First-principles data

Within HSE06, the Al_Zr defect in monoclinic HZO (space group Pc, No. 7) (polar orthorhombic phase, Hf and Zr in alternate (001) planes, charge +1, spin 1, about C1 symmetry, nucleus: O with 2 Hf at 2.02 to 2.21 Å and 1 Zr at 2.15 Å, 2.65 Å from the atom with the most spin) (remark: a lower, rearranged state exists) is found to have a p-orbital spin population in the atom's PAW sphere of 0.053 electrons. P on N's site in wurtzite AlN (space group P63mc) (charge +3, spin 1/2, about C1 symmetry, nucleus: N with 4 Al at 1.83 to 1.91 Å, 3.19 Å from the atom with the most spin, mean of 2 alike) was studied in HSE06 (remark: a lower, rearranged state exists), where its p-orbital spin population in the atom's PAW sphere equals 0.053 electrons. Within HSE06, Cr on Si's site in alpha-quartz SiO2 (space group P3221) (charge -1, spin 3/2, about C2 symmetry, nucleus: O with 1 Si at 1.58 Å and 1 Cr at 1.83 Å, 1.83 Å from the atom with the most spin, mean of 2 alike) is found to have a p-orbital spin population in the atom's PAW sphere of 0.012 electrons. V_Si–V_O in orthorhombic disilicon dinitride oxide (space group Cmc2₁, No. 36) (charge 0, spin 1, about C1 symmetry, nucleus: N with 2 Si at 1.65 to 1.66 Å, 3.04 Å from the atom with the most spin) was studied in HSE06 (remark: the ground state is unsure), where its p-orbital spin population in the atom's PAW sphere equals 0.141 electrons. Within HSE06, the Au_Hf defect in monoclinic hafnia (space group P2₁/c, No. 14) (charge -2, spin 1/2, about C1 symmetry, nucleus: O with 2 Hf at 1.99 to 2.06 Å and 1 Au at 2.08 Å, 2.08 Å from the atom with the most spin) is found to have a p-orbital spin population in the atom's PAW sphere of 0.092 electrons. The V_O defect in alpha-aluminum oxide (charge -1, spin 1/2, about C1 symmetry, nucleus: O with 3 Al at 1.78 to 1.87 Å, 4.47 Å from the atom with the most spin) was studied in HSE06 (remark: this charge is never the stable one), where its p-orbital spin population in the atom's PAW sphere equals 0.034 electrons. The V_Ga defect in monoclinic gallium(III) oxide (charge 0, spin 1/2, on the Ga site with 4 O at a mean 1.84 Å, about C1 symmetry, nucleus: O with 3 Ga at 1.84 to 1.92 Å, 2.56 Å from the atom with the most spin) was studied in HSE06 (remark: this charge is never the stable one), where its p-orbital spin population in the atom's PAW sphere equals 0.011 electrons. Within HSE06, Al on Zr's site in monoclinic ZrO2 (space group P21/c) (charge 0, spin 1/2, about C1 symmetry, nucleus: O with 3 Zr at 2.03 to 2.18 Å, 2.98 Å from the atom with the most spin) (remark: a lower, rearranged state exists) is found to have a p-orbital spin population in the atom's PAW sphere of 0.017 electrons. Oᵢ–Ge_Si in β-silicon nitride (charge -1, spin 1/2, about C1 symmetry, nucleus: O with 1 Si at 1.76 Å, part of the defect and with the most spin) was studied in HSE06 (remark: this charge is never the stable one), where its p-orbital spin population in the atom's PAW sphere equals 0.635 electrons. Within HSE06, N on O's site next to N on O's site in wurtzite ZnO (space group P63mc) (charge +1, spin 1/2, about C1 symmetry, nucleus: N with 1 N at 1.18 Å and 2 Zn at 2.10 to 2.11 Å, part of the defect, 1.18 Å from the atom with the most spin) (remark: this charge is never the stable one) is found to have a p-orbital spin population in the atom's PAW sphere of 0.227 electrons. Within HSE06, N on O's site next to a vacancy of Mg in MgO (space group Fm-3m) (charge -2, spin 1/2, about C4v symmetry, nucleus: N with 5 Mg at 2.09 to 2.10 Å, part of the defect and with the most spin) is found to have a p-orbital spin population in the atom's PAW sphere of 0.524 electrons. Within HSE06, Sn on In's site next to a vacancy of Ga in InGaZnO4 (space group P2/m) (Ga and Zn ordered in rows, charge -1, spin 1/2, on the In site with 6 O at a mean 2.19 Å, about C1 symmetry, nucleus: O with 2 Ga at 1.91 Å and 1 Zn at 1.99 Å, 2.59 Å from the atom with the most spin) is found to have a p-orbital spin population in the atom's PAW sphere of 0.034 electrons.